First-principles data

DFT-HSE06 gives In2GaBNP3 [P1] (remark: doubtful: it includes the strain energy of another functional's geometry) an energy of mixing from Ga3BNP3 and In3BNP3 in the Cm structure of -4.790 meV/atom.